Simulation summary

Ta2AlScO8 (P2/m, no. 10) by MACE-MPA-0 (machine-learned potential) (remark: without LO-TO splitting) → highest phonon wavenumber at q = 0 (without LO–TO splitting) 796 1/cm
Ga3InAs2Sb2 (Amm2, no. 38), at 2 gigapascals by GGA-PBEsol (remark: without LO-TO splitting) → highest phonon wavenumber at q = 0 (without LO–TO splitting) 240 1/cm